Task: estimate the r2SCAN+rVV10//rev-vdW-DF2 result for CHNH2* dissociation to CHNH* + H* over the hexagonal MoSi2(10-11) surface with Si termination (remark: the same calculation in rev-vdW-DF2 missed its lab check).
Answer: activation energy from the adsorbed reactant 1.00 eV

Q: What does r2SCAN+rVV10//rev-vdW-DF2 give for the loss of one Cl atom from adsorbed AlClF2 to the Al/Rh-terminated RhAl(110) surface, leaving AlF2* and Cl* (remark: the same calculation in rev-vdW-DF2 missed its lab check)?
A: The activation energy from the adsorbed reactant is 0.19 eV and the TS energy vs. gas-phase reactant is -2.11 eV.

Q: What does RPBE//rev-vdW-DF2 give for the reaction Mo(CH3NCH2)(N(CH3)2)3* → Mo(N(CH3)2)3* + CH3NCH2* on Mo(321)?
A: The activation energy from the adsorbed reactant is 1.13 eV.

Task: estimate the RPBE//rev-vdW-DF2 result for Mo(NH2)Br3* dissociation to Mo(NH2)Br2* and Br* on the Mo/N termination of β-Mo2N(001).
Answer: activation energy from the adsorbed reactant 0.49 eV